We ran r2SCAN+rVV10 on polar orthorhombic (Pca21) Hf0.25Zr0.75O2 with Si on 6.25% of the cation sites (stress-free, one quasi-random Zr23Hf7Si2O64 cell, uniform polarization reversal through the tetragonal structure) (remark: not checked against measurements; a more distorted form of the stress-free polar phase is lower; the path passes a structure below both polar states) and found that its switching barrier E_b is 17.7 meV per formula unit.
We ran HSE06-D3(BJ) on r2SCAN+rVV10 geometries on the H-MoSTe/MoSe2 heterobilayer with AbA CaC stacking (top layer Te-Mo-S from the bottom up) (site order bottom to top, uppercase = anion, coherently strained layers) (remark: not checked against measurements; sensitive to the layer spacing, which this method didn't relax) and found that its total energy relative to the AbA BcB configuration is -14.10 meV per unit cell.
We ran RPBE//rev-vdW-DF2 on the reaction Mo(N(CH3)2)4* → Mo(CH3NCH2)(N(CH3)2)3* + H* on Si-terminated tetragonal MoSi2(112) precovered with 6.1 Cl per nm² (1.65 nm² cell) (remark: the surface itself rearranges; the layer rearranges into a higher form than its reference, and a lower one may exist; the search may have missed a lower arrangement of the layer; may include a further rebuilding of the surface; any barrier to entering the layer is left out) and found that its transition-state energy relative to the gas-phase reactant is 4.00 eV.
We ran HSE06 hybrid DFT on interstitial-type O defect near the boundary of non-crystalline HfO2 on non-crystalline Al2O3 (5.1 Å from interface 2 in a-Al2O3, bonded to 2 O for q = +2 and to 3 Al for q = -2) (remark: one site in one model; includes a wider rearrangement of the stack; the defect moves or rebonds away from this site; not converged with the cell's size; this method missed its lab check) and found that its (0/-2) charge transition level above the VBM of amorphous HfO2 is 1.29 eV, its E_C − E_t (0/-2, a-HfO2) is 4.27 eV, its (0/-2) charge transition level above the VBM of amorphous Al2O3 is 1.15 eV and its E_C − E_t (0/-2, a-Al2O3) is 4.29 eV.